Simulation summary

the CoSi₂(110) slab with one W atom substituted at the Si site 3.8 Å below its Co/Si-terminated surface was studied in RPBE on rescaled rev-vdW-DF2 geometries (remark: the same calculation in rev-vdW-DF2 missed its lab check on pure metals), where its substitutional energy of W at the Si site (μ_W and μ_Si from the pure solids) equals 0.99 eV.

the coincidence interface of Al3Sc(111) with N-terminated TiN(111) (1:4 surface unit cells, twist angle 0°, in-plane strain in TiN of -3.4% and -3.4%) was studied in r2SCAN (remark: this method missed its lab check; an idealized interface; the partner is strained, as a thick film wouldn't be; the parted face is only metastable), where its adhesion energy equals 4.72 J m⁻².

Within DLPNO-CCSD(T)/CBS//B3LYP-D4 plus ωB97M-V/SMD solvation, Ge–H bond breaking by F⁻ attack on Ge(SiH₃)F₂-H in water (cluster model for SiGe) (3 additional explicit water molecules, 1 M etchant, associative mechanism) (remark: this method missed its lab check; the change with temperature is unreliable; ωB97M-V's barriers for Ge and SiGe are far above those from measured etch rates) is found to have a log₁₀(k_TST/s⁻¹) per bond (80 °C, [etchant] = 1 M) of -14.3.

Within r2SCAN+rVV10, orthorhombic Pbca (antipolar) Hf₀.₅Zr₀.₅O₂ doped with Si at a 3.12% cation-site fraction and made O-deficient by uncompensated vacancies on 1.56% of O sites (no applied stress, one SQS realization with cell contents Zr₁₆Hf₁₅SiO₆₃) (remark: not checked against measurements) is found to have a relative energy (polar Pca2_1 phase = 0) of 4.2 meV per formula unit.

Within PBE0-D3(BJ)//ωB97X-D3(BJ), an intermediate of the gas-phase oxidative addition RhCl(PF3)2 + SiH4 → RhH(SiH3)Cl(PF3)2 (singlet, with both the old and the new bonds) (remark: not checked against measurements) is found to have an enthalpy at 298 K with respect to the infinitely separated reactants of -83.8 kJ mol⁻¹.

Sr₃In₄Pb (Cmcm, #63) (crystal structure from r²SCAN, cell edges a, b, c in order of increasing length) was studied in PBEsol, where its v_F (Fermi-surface average) equals 4.78 ×10⁵ m/s.

Within optB88-vdW//rev-vdW-DF2, the decomposition of chemisorbed or physisorbed CH₃N(CH₃)CH₂C to surface-bound CH₃N(CH₃)CHC and H on Al/Ni-terminated NiAl(110) (remark: not checked against measurements) is found to have a reaction energy with each species adsorbed separately of 0.10 eV.

Within rev-vdW-DF2, RuCl₄* + AlCl₂* → AlCl₃* + RuCl₃* on RuAl(100) (Al termination) (remark: the saddle is only one stage's, and another may be higher; DFT didn't follow the whole path) is found to have a TS Ru···Cl distance (bond cleavage) of 2.46 Å, a TS Cl···Al distance (bond formation) of 3.56 Å, an imaginary frequency of the transition state (magnitude, rigid slab) of 6 cm-1, a transition-state net Bader charge of the adsorbate of -2.54 e and a ΔZPE‡ (forward) of -0.01 eV.

A C atom (in a molecule with no bond to the surface; bonded to 2 H, N and C; one of 8 alike) of intact adsorbed Hf(NEt2)4 on α-cristobalite SiO₂(101) surface with 4.9 single silanol groups per nm² (adsorbed at an areal density of 0.61/nm²) was studied in HSE06 ΔSCF on r2SCAN+rVV10 geometries (remark: not checked against measurements; at best metastable, as a reacted form is lower), where its core-level C 1s binding-energy shift (relative to C bonded to 2 H, N and C in gaseous Hf(NEt2)4) equals 0.40 eV.

Within transition-state theory on r2SCAN+rVV10, the etch step CHF3(g) → CHF2 (on 1 Hf and 1 O) + F (on 2 Hf) (CHF3 breaking its C-F bond) on uncovered monoclinic HfO₂ (001) (cell area 1.06 nm²) (remark: not checked against measurements; the surface is metastable, as it has a lower form) is found to have a log10 of the rate per empty site in s⁻¹ for gas-phase reactant at 1 Torr crossing the barrier at 25 °C of 3.2, a log10 of the rate per empty site in s⁻¹ for gas-phase reactant at 1 Torr crossing the barrier at 250 °C of 2.6, a log10 of the rate per empty site in s⁻¹ for gas-phase reactant at 1 Torr crossing the barrier at 600 °C of 2.6, a log10(k/s⁻¹) from the adsorbed state at 25 °C of 3.5, a log10(k/s⁻¹) from the adsorbed state at 250 °C of 7.4 and a log10(k/s⁻¹) from the adsorbed state at 600 °C of 9.6.

Within rev-vdW-DF2, the band of the Si-N stretch of NH2 bonded to Hf and Si (one mode per cell) at the reacting site after the step N-H* + HfCl4 → N-HfCl3* + HCl on 2×1-reconstructed (100) face of silicon with each row consisting of identically oriented NH₂–Si–Si–H dimers (simulation cell of 1.2 nm²) (remark: the product may have lower forms) is found to have an ω_harm of 635 cm-1.

Within r2SCAN, an O atom (bonded to 2 Ga and 1 Zn; 3.16 Å from the defect) at an O vacancy (charge 0; the missing O was bonded to 1 In and 3 Zn; nearest metals In at 1.4 Å, Zn at 1.7 Å, Zn at 2.1 Å, Zn at 2.4 Å and Ga at 3.7 Å) in a-InGaZnO₄ (cooling rate 270 K/ps) (remark: not checked against measurements; a learned potential made the glass; with the core hole its sign may differ) is found to have an O 1s BE shift (initial state only) vs. mean O BE of the defect-free film of 0.74 eV and an initial-state O 1s core-level binding energy shift relative to the same atom in the defect-free structure of 0.17 eV.

The point defect Al_{Sc} in C-type Sc₂O₃ (at the 8a Wyckoff position with 6 O nearest neighbours, average distance 2.12 Å) was studied in r2SCAN with HSE06 band edges + a polaron self-interaction correction, where its zero-phonon transition energy for electron capture by the q = +1 defect equals 5.03 eV, its Franck–Condon relaxation energy on electron trapping by the +1 charge state equals 1.14 eV, its mean phonon energy ħω for electron capture at q = +1 equals 60 meV, its lower limit of the Huang-Rhys parameter for electron capture at q = +1 equals 18.8, its classical nonradiative multiphonon (NMP) barrier for electron capture in charge state +1 equals 3.33 eV and its FWHM at room temperature of the luminescence from electron capture by a centre of charge +1 equals 0.68 eV.

Within transition-state theory on rev-vdW-DF2//r2SCAN+rVV10, the reaction SiH3(NiPr2) → SiH2(NiPr2)* + H* (SiH3(NiPr2) = (diisopropylamino)silane) at a full inhibitor layer of (dimethylamino)trimethylsilane (bound by SiMe3(NMe2) → SiC5H14N* + ½ H2; 2.0 per nm²) on bare Mo(110) surface (1.54 nm² supercell, gas pressure 10 Pa) (remark: not checked against measurements; an upper limit; the inhibitors move aside, over an unknown barrier; with estimated vibrations) is found to have a log10 of the reactive sticking coefficient at 250 °C of 0.0.

Within r2SCAN + T-matrix and Boltzmann transport, the point defect Sc_{C} in 3C-SiC (q = +1, Sc relaxed off-site to a vacancy–interstitial-like geometry, no electron–phonon scattering, defect density 1e20 cm⁻³) (remark: this method missed its lab check on dopants that give free carriers; the defect's scattering is probably a little low; may not be converged in the phonon mesh) is found to have a 200 K lattice thermal conductivity of 288 W/mK, a 400 K lattice thermal conductivity of 154 W/mK and a 600 K lattice thermal conductivity of 111 W/mK.

Within r2SCAN+rVV10//rev-vdW-DF2, the H-elimination step cyclo[CCHCH₂CH₂CHCH]* → cyclo[CCHCH₂CHCHCH]* + H* on an Co(0001) slab (remark: not checked against measurements) is found to have a reaction energy with each species adsorbed separately of -0.34 eV.

centrosymmetric orthorhombic (Pbcn) HfO₂ with Lu dopants on 3.12% and Ta dopants on 3.12% of the metal sites (no applied stress, one SQS realization with cell contents Hf₃₀LuTaO₆₄) was studied in r2SCAN (remark: not checked against measurements), where its pseudocubic lattice parameter, shortest axis equals 4.907 Å, its intermediate-length cell edge in the pseudocubic setting equals 5.224 Å and its longest pseudocubic lattice parameter equals 5.742 Å.

an adlayer of N(CH3)2 on Si-terminated NiSi2(111) (1.15 nm² cell) was studied in rev-vdW-DF2 (remark: not checked against measurements; the surface itself rearranges; a forced packing, past saturation), where its coverage-dependent average formation energy per adsorbate, θ = 6.9 nm⁻², relative to CH₄, NH₃ and H₂ in the gas phase equals 2.26 eV.

the process HF + V(O)(OH)₂(OV(O)(OH)₂) → V(O)F(OH)₂ + V(O)(OH)₃ in the aqueous phase (1 M undissociated species in pure water, implicit solvent only) was studied in r2SCAN-D4/SMD//B3LYP-D4 (remark: checked against only a few measurements; the continuum hydrates HF too weakly), where its free energy of reaction ΔG_r (T = 25 °C) equals -22.4 kJ mol⁻¹.

Cleavage along the (100) plane of Au (Fm-3m, #225) (cut across the 2.06 Å interlayer gap) was studied in r2SCAN, where its areal density of broken bonds equals 47.0 per nm² and its elastic stiffness C′_33 (x′_3 along the plane normal) equals 166 GPa.

Al-substituted rutile TiO₂ (16-f.u. supercell, 2 Al_Ti, 1 oxygen vacancy) (lowest arrangement found, (110) film strained 50% of the way to the lattice of SnO2, space group Cm) was studied in r2SCAN+rVV10 (remark: not checked against measurements; the rutile cell can't hold a distortion that may lower it; for one orientation of the dopants), where its strain energy relative to the unstrained cell equals 93.2 meV per formula unit, its mean biaxial stress (negative if compressive) equals 12.6 GPa, its in-plane strain imposed via the basal lattice parameter (positive = tensile) equals 1.96 % and its c-parameter misfit strain imposed on the film plane (+ tensile, − compressive) equals 4.43 %.

Within ωB97M-V/C-PCM//B3LYP-D4, the wet-etch step in which aqueous OH⁻ breaks the In-As bond of the InAs cluster model In(OH)₂(H₂O)-AsH₂ (extra explicit H2O: 3, etchant: 1 mol/L, reaction type: hydrolysis) (remark: this method missed its lab check; the change with temperature is unreliable; the metal has fewer neighbors than in many solids, so may react far more easily than its film; the metal may hold too few waters; ωB97M-V's barriers on metals are below measured ones) is found to have a log₁₀(k_TST/s⁻¹) per bond (80 °C, [etchant] = 1 M) of -3.5.

the gas-phase reaction WCl5 + cyclo[OSiH2OSiH2OSiH2] → W(OSiH2OSiH2OSiH2Cl)Cl4 (second reactant: a molecular model of a siloxane ring of three Si; surface modeled: silica) was studied in PW6B95-D3(BJ)//ωB97X-D3(BJ) (remark: not checked against measurements; the new group bends back onto the metal, which a surface may not allow; strong spin-orbit coupling is left out; the bond is only partly broken in the product), where its Δ_rH(298 K) equals -62.8 kJ mol⁻¹.

A surface Ti atom (bonded to H and 7 Si, and to C and Al of the adsorbate; 0.1 Å above the adsorbate-free surface's top heavy atom) beside intact adsorbed AlMe2(OiPr) on bare C54-TiSi2(001) (coverage 0.64 per nm²) was studied in r2SCAN ΔSCF on r2SCAN+rVV10 geometries (remark: its lab check passed, but had no case like this; the thin slab distorts; the surface is metastable, as it has a lower form; its calibration, in a metal, may not carry over; a bond of the surface opens), where its Ti 2p3/2 binding energy (referenced to the Fermi level, calibrated to one measured line) equals 453.91 eV.

the reaction SiF3N(CH3)2* → N(CH3)2* + SiF3* on Si-terminated tetragonal MoSi2(112) was studied in RPBE//rev-vdW-DF2 (remark: the reactant is unbound in this method, so this means little), where its activation energy (E_a) relative to the adsorbed reactant state equals 0.77 eV.

Within PBEsol + Landauer transport, B in fcc Ir (at the Σ3 (111)[1-10] coherent twin STGB) (interstitial solute, N/A = 1.3 nm⁻²) (remark: the same calculation in r2SCAN missed its lab check on pure metals' clean boundaries; the solute hardly binds there; the solute's site lies off the boundary plane; may not be converged) is found to have an increase in resistance-area product over the clean boundary of 0.0296 fΩ m², an ASR (area-specific resistance) of 0.126 fΩ m², an average reflection probability R of 19.4 % and a Landauer–Büttiker conductance per unit area of 1.542 ×10¹⁵ S/m².

A surface Mg atom (bonded to 5 O, and to Cl of the adsorbate; 0.1 Å above the adsorbate-free surface's top heavy atom; one of 3 alike) beside intact adsorbed BCl3 on bare MgO(100) (coverage 0.71 per nm²) was studied in r2SCAN ΔSCF on r2SCAN+rVV10 geometries (remark: its lab check passed, but had no case like this; a bond of the surface opens), where its Mg 2p3/2 CLS relative to the substrate component equals 0.94 eV, its initial-state contribution to the substrate-referenced magnesium 2p3/2 binding-energy shift equals 0.73 eV and its relaxation contribution to the Mg 2p3/2 chemical shift with respect to the substrate peak equals 0.21 eV.

The ligand transfer Cl* + HCOOH → HCOO* + HCl, which hands HCOO to a top Zn atom (originally bonded to 4 Cl) on δ-ZnCl₂ (100) slab (cell area 1.82 nm²) was studied in r2SCAN+rVV10 (remark: not checked against measurements), where its E_ads of the reactant prior to reaction (more negative = stronger binding) equals -0.50 eV, its ΔE_rxn (separated reactants → separated products) equals 0.20 eV, its reaction energy to the adsorbed products, referenced to the separated reactants, excluding desorption equals -0.06 eV and its E_des of the gaseous product equals 0.26 eV.

the gas-phase ion-pair formation e⁻ + GeBrI → GeBr⁺ + I⁻ + e⁻ was studied in ωB97M-V//ωB97X-D3(BJ) (remark: not checked against measurements), where its 0 K thermochemical threshold energy equals 6.95 eV.

the reaction CHC(C)O* → CCO* + CH* on Cu(111) was studied in harmonic transition-state theory on optB88-vdW//rev-vdW-DF2 (remark: the same calculation in rev-vdW-DF2 missed its lab check on barriers; a lower path, on which other bonds change too, may exist), where its log10 of the forward rate coefficient in s⁻¹ at 200 °C equals 7.4, its log10 of the forward rate coefficient in s⁻¹ at 300 °C equals 8.5, its log10 of the forward rate coefficient in s⁻¹ at 400 °C equals 9.3 and its common logarithm of the rate constant of the back reaction in s⁻¹ per site, at 300 °C and unit coverages equals 0.6.

wurtzite Al₀.₆₇Sc₀.₃₃N with 2.08% La on the cation sublattice (stress-free, one Al₃₁Sc₁₆LaN₄₈ SQS, most favourable unconstrained ferroelectric reversal path identified in a cell of 48 f.u.) was studied in HSE06 on r2SCAN+rVV10 geometries (remark: not checked against measurements), where its ferroelectric switching barrier equals 66.7 meV per formula unit.

CF2 adsorbed on Ge(100)-(2×1), with one Cl on each dimer atom (coverage 0.78 per nm², reacted: its C on 2 Ge, inserted into a surface bond, and in the surface 1 Ge-Ge bond opened) was studied in r2SCAN+rVV10 (remark: not checked against measurements; other products may be lower), where its reactive chemisorption energy, gas-phase reference (negative = exothermic) equals -2.01 eV.